First-principles data

Task: estimate the r²SCAN ΔSCF on r²SCAN+rVV10 geometries result for a surface Hf atom (bonded to 6 O, and to Se of the adsorbate; 1.7 Å below the adsorbate-free surface's top heavy atom) beside reacted H2Se (split into HSe (on Hf) and H (on O)) on OH-terminated m-HfO2(-111) (terminal OH: 2.3 nm⁻², bridging OH: 2.3 nm⁻²) (adsorption density 0.76 nm⁻²) (remark: its lab check passed, but had no case like this; other products may be lower; less sure for a transition metal in a compound).
Answer: hafnium 4f7/2 core-electron binding energy shift (ΔCEBE) from the same level in the substrate -0.04 eV, Hf 4f7/2 XPS shift due to initial-state effects, measured from the substrate's own peak 0.02 eV and screening component of the substrate-referenced hafnium 4f7/2 binding-energy shift -0.06 eV

Task: estimate the PBEsol ΔSCF on r²SCAN+rVV10 geometries result for a Hf atom (bonded to 4 Cl, and to 3 O of the surface) of intact adsorbed HfCl4 on hydroxylated α-Al2O3(0001) surface with 15.3 bridging OH groups per nm² (adsorption density 0.73 nm⁻²) (remark: not checked against measurements; less sure for a transition metal in a compound).
Answer: Hf 4f7/2 CLS relative to Hf coordinated to 4 Cl in an isolated HfCl4 molecule -2.97 eV

Q: What does PBEsol ΔSCF on r²SCAN+rVV10 geometries give for a Hf atom (in C6H18HfN3; bonded to 3 N, and to 3 Ir of the surface) of the adsorbed product of the step Hf(NMe2)4 → Hf(NMe2)3* + NMe2* on clean Ir(111) surface (adsorption density 0.98 nm⁻²) (remark: not checked against measurements; the product may have lower forms; less sure for a transition metal in a compound)?
A: The core-level Hf 4f7/2 binding-energy shift (relative to Hf bonded to 4 N in gaseous Hf(NMe2)4, after adding the adsorbate-free surface's work function) is 0.55 eV.

Q: What does r²SCAN ΔSCF on r²SCAN+rVV10 geometries give for a Hf atom (in C9H21HfO3; bonded to 3 O, and to 2 O of the surface) of the adsorbed product of the step O-H* + Hf(OiPr)4 → O-Hf(OiPr)3* + iPrOH on SiO2(101) (α-cristobalite, single SiOH: 4.9 nm⁻²) (adsorption density 0.61 nm⁻²) (remark: not checked against measurements; the product may have lower forms; less sure for a transition metal in a compound)?
A: The core-level Hf 4f7/2 binding-energy shift (relative to Hf bonded to 4 O in gaseous Hf(OiPr)4) is 0.72 eV, the initial-state part of the Hf 4f7/2 shift (relative to Hf bonded to 4 O in gaseous Hf(OiPr)4) is 1.28 eV and the final-state (screening) part of the Hf 4f7/2 shift (relative to Hf bonded to 4 O in gaseous Hf(OiPr)4) is -0.56 eV.

Task: estimate the PBEsol ΔSCF on r²SCAN+rVV10 geometries result for a Hf atom (in HfI3; bonded to 3 I, and to 3 N of the surface) of reacted HfI4 (split into HfI3 (on N) and I (on Si)) on amorphous Si3N4 with 4.3 NH2 and 4.3 NH per nm² (coverage 0.86 per nm²) (remark: not checked against measurements; one small patch, and a learned potential made the glass; the surface is metastable, as it has a lower form; other products may be lower; less sure for a transition metal in a compound).
Answer: Hf 4f7/2 CLS relative to Hf coordinated to 4 I in an isolated HfI4 molecule -3.00 eV

Q: What does HSE06 ΔSCF on r²SCAN+rVV10 geometries give for a Hf atom (in Cl3Hf; bonded to 3 Cl, and to 3 O of the surface) of the adsorbed product of the step O-H* + HfCl4 → O-HfCl3* + HCl on OH–Si(111) with 100% coverage of the atop sites (adsorption density 0.87 nm⁻²) (remark: not checked against measurements; an idealized termination; the product may have lower forms; less sure, as electrons probably drifted into a level that the hole pulls down; less sure for a transition metal in a compound)?
A: The Hf 4f7/2 CLS relative to Hf coordinated to 4 Cl in an isolated HfCl4 molecule is -2.87 eV.

Q: What does PBEsol ΔSCF on r²SCAN+rVV10 geometries give for a Hf atom (bonded to 4 Cl, and to 2 O of the surface) of intact adsorbed HfCl4 on 0.5 ML O(3-fold hollow)/Mo(110)-(2×1) (adsorption density 0.89 nm⁻²) (remark: not checked against measurements; at best metastable, as a reacted form is lower; less sure for a transition metal in a compound)?
A: The Hf 4f7/2 binding energy shift relative to Hf bonded to 4 Cl in gas-phase HfCl4, with the work function of the adsorbate-free surface added is -2.37 eV.